Computed values

According to GGA-PBEsol, NbO₁₀Ta₃ in Cm (-1.5% biaxial strain in the (100) plane) has a conduction-band effective mass of 0.76 m0.

According to GGA-PBEsol, AlAs₃In₂ in P3m1 (-3% uniaxial strain along [1-100], other dimensions held) (remark: doubtful: the gap is so narrow that the bands may be inverted) has a conduction-band effective mass of 0.03 m0.

At the LAK level, BCuF₄ in Cmcm shows a conduction-band effective mass of 0.77 m0.

According to GGA-PBE, HfGeO4 in Cmmm has a conduction-band effective mass of 0.32 m0.

According to GGA-PBEsol, SnGeSiN4 in Pm has a conduction-band effective mass of 0.28 m0.

At the GGA-PBE level, BiGaIn₂Se₆ in R3 (+5.4% shear strain between [11-20] and [0001]) shows a conduction-band effective mass of 0.24 m0.

According to r²SCAN, Al₂La₂O₉Y₂ in P3m1 has a conduction-band effective mass of 0.73 m0.

At the GGA-PBEsol level, GeS₃SeSn in P1 (-1.5% biaxial strain in the (001) plane) shows a conduction-band effective mass of 0.28 m0.